crystal & symmetry & system & functional & remark & result \\
\hline
Ru on Pt's site in free-standing monolayer 1T-PtS2 & - & - & HSE06 & a charge is only barely stable & upper limit of the stable charge-state range 1 e; stable charge state, min. -1 e \\
cristobalite-like germanium(IV) selenide & I-42d & point defect Ta_Ge & HSE06 & this method missed its lab check & max. stable charge state q 1 e; lowest charge state that is stable -2 e \\
alpha-antimony tritelluride & - & point defect Zn_i & r²SCAN+rVV10 with HSE06 band edges & a further charge may be stable; a lower state may be missing; this method missed its lab check & max. stable charge state q 2 e; lowest charge state that is stable 0.00 e \\
zinc-blende boron monophosphide & F-43m & point defect Ti_i & DD-RSH-CAM & a lower state may be missing; this method missed its lab check & max. stable charge state q 2 e; lowest charge state that is stable -1 e \\
rhombohedral aluminum trifluoride & - & point defect Zn_i & r²SCAN with HSE06 band edges & a further charge may be stable; a lower state may be missing & max. stable charge state q 2 e; lowest charge state that is stable 0.00 e \\
monoclinic HfO2 & P21/c & Ir on Hf's site & DD-RSH-CAM & the carriers may be the host's own; a charge may not be stable; a further charge may be stable & max. stable charge state q 3 e \\
elemental silicon (Si) & - & point defect Ir_Si & r²SCAN with HSE06 band edges & - & max. stable charge state q 1 e \\
indium aluminum nitride (InAl7N8) & Cm & point defect Zn_Al, an ordered alloy, on the 4b site with 4 N neighbours at a mean 1.90 Å & HSE06 & a further charge may be stable; not checked against measurements & max. stable charge state q 0.00 e; lowest charge state that is stable -1 e \\
indium(III) arsenide (InAs) & - & point defect Se_As & r²SCAN+rVV10 with HSE06 band edges & a further charge may be stable; this method missed its lab check & max. stable charge state q 1 e; lowest charge state that is stable 0.00 e \\
YAG (yttrium aluminum garnet) & - & point defect Sb_Y & HSE06 & a further charge may be stable & max. stable charge state q 2 e; lowest charge state that is stable 0.00 e \\
yttrium aluminum nitride (YAl3N4) & Cm & point defect O_N, an ordered alloy, on the 2a site with 2 Al + 2 Y neighbours at a mean 1.99 Å & r²SCAN with HSE06 band edges & a lower state may be missing; a further charge may be stable; this method missed its lab check & max. stable charge state q 1 e \\
γ-indium(II) selenide & - & point defect Ge_Se, on the 3a site with 3 In neighbours at a mean 2.65 Å & r²SCAN+rVV10 with HSE06 band edges & a further charge may be stable & max. stable charge state q 0.00 e \\
rhombohedral barium titanium oxide & - & point defect C_Ba & DD-RSH-CAM & a further charge may be stable & max. stable charge state q 2 e; lowest charge state that is stable 0.00 e \\
zinc(II) selenide (ZnSe) & - & point defect Ta_i & r²SCAN with HSE06 band edges & a lower state may be missing; a further charge may be stable & max. stable charge state q 3 e; lowest charge state that is stable 0.00 e \\
tetragonal PbTiO3 & P4mm & Cr on Pb's site & DD-RSH-CAM & a further charge may be stable; this method missed its lab check & max. stable charge state q 3 e; lowest charge state that is stable 0.00 e \\
indium(III) phosphide (InP) & - & point defect Pb_In & DD-RSH-CAM & a lower state may be missing; a further charge may be stable; this method missed its lab check & max. stable charge state q 1 e; lowest charge state that is stable 0.00 e \\
IGZO (ZnInGaO4) & R3m & point defect Rh_Zn & DD-RSH-CAM & a further charge may be stable & max. stable charge state q 3 e; lowest charge state that is stable 0.00 e \\
zinc-blende aluminium phosphide & F-43m & point defect Mo_i & DD-RSH-CAM & a lower state may be missing; a charge may not be stable; this method missed its lab check & max. stable charge state q 3 e \\
wurtzite cadmium(II) sulfide & - & point defect Co_Cd & r²SCAN+rVV10 with HSE06 band edges & this method missed its lab check & max. stable charge state q 1 e; lowest charge state that is stable 0.00 e \\
In4AsP3 & P-43m & point defect Cl_i, an ordered alloy & HSE06 & a lower state may be missing; this method missed its lab check & max. stable charge state q 1 e; lowest charge state that is stable -1 e \\
HfZrO4 & Cmmm & P on Zr's site & DD-RSH-CAM & this method missed its lab check & max. stable charge state q 1 e; lowest charge state that is stable -1 e \\
CuAu-I GaAlAs2 & - & point defect Ge_As, an ordered alloy & r²SCAN with HSE06 band edges & this method missed its lab check & max. stable charge state q 0.00 e; lowest charge state that is stable -1 e \\
β-trisilicon tetranitride & - & point defect Na_i & DD-RSH-CAM & a lower state may be missing; a further charge may be stable; this method missed its lab check & max. stable charge state q 1 e; lowest charge state that is stable 0.00 e \\
rhombohedral germanium monotelluride & - & point defect Sc_Ge & HSE06 & a further charge may be stable; this method missed its lab check & max. stable charge state q 1 e; lowest charge state that is stable 0.00 e \\
ZrO2 & P42/nmc & C on O's site & DD-RSH-CAM & - & max. stable charge state q 6 e; lowest charge state that is stable -2 e \\
WO3 & P21/c & interstitial Mg & r²SCAN with HSE06 band edges & a lower state may be missing; a further charge may be stable & max. stable charge state q 2 e; lowest charge state that is stable 0.00 e \\
hexagonal boron nitride & - & point defect H_N & DD-RSH-CAM & - & max. stable charge state q 2 e; lowest charge state that is stable -1 e \\
anatase (titania) & - & point defect Ru_Ti & DD-RSH-CAM & a charge may not be stable & max. stable charge state q 4 e \\
cubic boron monoarsenide & F-43m & point defect Ru_i & DD-RSH-CAM & a lower state may be missing; this method missed its lab check & max. stable charge state q 1 e \\
wurtzite BeO & P63mc & Mo on Be's site & HSE06 & a charge may not be stable; a further charge may be stable; the carriers may be the host's own & max. stable charge state q 4 e \\
diamond-cubic Ge & Fd-3m & Be on Ge's site & r²SCAN with HSE06 band edges & a further charge may be stable; this method missed its lab check & max. stable charge state q 0.00 e; lowest charge state that is stable -2 e \\
α-aluminium oxide & - & point defect Li_i & DD-RSH-CAM & a lower state may be missing; this method missed its lab check & max. stable charge state q 1 e; lowest charge state that is stable 0.00 e \\